Computed values

Q: What does PBE give for trigonal GaAlN2 (P3m1) (P3m1 order with 17% unlike pairs)?
A: The energy measured from that of the P3m1 ordering with an unlike-pair fraction of 33% is -0.877 meV atom⁻¹.

Task: estimate the Stillinger-Weber (force field) result for CdZn2Se3 (P63mc).
Answer: energy measured from that of the P3m1 ordering with an unlike-pair fraction of 33% 0.000 meV atom⁻¹

Task: estimate the PBE result for trigonal MgZnO2 (P3m1) (P3m1 order with 17% unlike pairs).
Answer: energy measured from that of the P3m1 ordering with an unlike-pair fraction of 33% 2.282 meV atom⁻¹

Task: estimate the PBE result for hexagonal Cd2ZnTe3 (P63mc).
Answer: energy measured from that of the P3m1 ordering with an unlike-pair fraction of 33% 0.040 meV atom⁻¹

Q: What does PW91 give for trigonal Ga2AlN3 (P3m1) (P3m1 order with 17% unlike pairs) (remark: doubtful: it includes the strain energy of another functional's geometry)?
A: The energy measured from that of the P3m1 ordering with an unlike-pair fraction of 33% is -0.036 meV atom⁻¹.

Q: What does MACE-MPA-0+D3(BJ) (machine-learned potential) give for MgZn2O3 (P3m1) (P3m1 order with 17% unlike pairs)?
A: The energy measured from that of the P3m1 ordering with an unlike-pair fraction of 33% is 1.737 meV atom⁻¹.

Q: What does r2SCAN+D4 give for trigonal Cd3Se2Te (P3m1) (P3m1 order with 17% unlike pairs) (remark: doubtful: it includes the strain energy of another functional's geometry)?
A: The energy measured from that of the P3m1 ordering with an unlike-pair fraction of 33% is -1.102 meV atom⁻¹.